First-principles data

formula, space group, case, method, remark, result
GaBNP, "P3m1, No. 156", -, rev-vdW-DF2, -, E_form -0.36 eV per atom
C16 Zr2Rh, -, -0.75% biaxial strain in the (001) plane, r²SCAN, -, average volume per atom 19.7 A^3/atom
niobium rhenium sulfide (NbReS4), -, two-dimensional structure, LDA, doubtful: it includes the strain energy of another functional's geometry, E_form -1.05 eV per atom
IrPt3GeSi3, "Pm, No. 6", -, revPBE, -, DOS within ~0.2 eV of E_F 0.258 states/eV per atom
ordered VSe0.5S0.5, "Imm2, No. 44", -, PET-MAD-S 1.6 (machine-learned potential), -, E_form -0.73 eV per atom
indium gallium aluminum phosphide (In3GaAl2P6), "P3m1, No. 156", +3.38% shear strain between [11-20] and [0001], LDA, -, harmonic average of the effective mass of holes over crystal directions 0.282 m₀; E(ε) − E(0) 2.835 meV per atom; τ_shear 1.201 GPa
InGaNSb, "P3m1, No. 156", +1% biaxial strain in the (0001) plane, PET-OMat-S (machine-learned potential), -, E(ε) − E(0) 1.788 meV per atom; average in-plane stress (σ_xx + σ_yy)/2 (tensile > 0) 1.213 GPa
Ir-Al compound IrAl2, "Fm-3m, No. 225", -, MACE-MPA-0 (machine-learned potential), -, lowest zone-centre optic mode frequency (negative when imaginary) 221.3 cm⁻¹
Ti2Sn3O10, P-421m, -, rigid-ion Morse (force field), -, "G_VRH 122.3 GPa; Young's modulus (Voigt–Reuss–Hill average) 308.5 GPa; energy relative to the ordered Cmm2 structure 4.209 meV per atom; ν_H 0.261; speed of sound (longitudinal, polycrystalline) 7.972 km s⁻¹; shear sound speed (polycrystalline) 4.532 km s⁻¹"
lithium tantalum niobium oxide (Li2TaNbO6), "R3, No. 146", "+2% biaxial strain in the (0001) plane, other dimensions held", PBE, -, calculated band gap E_g 3.45 eV
In2Ga2SSe3, "P3m1, No. 156", -, SCAN, -, harmonic average of the effective mass of holes over crystal directions 0.338 m₀
La2ScAlO6, R-3, -, SevenNet-l3i5 (machine-learned potential), without LO-TO splitting, ω_max(Γ) 696 cm⁻¹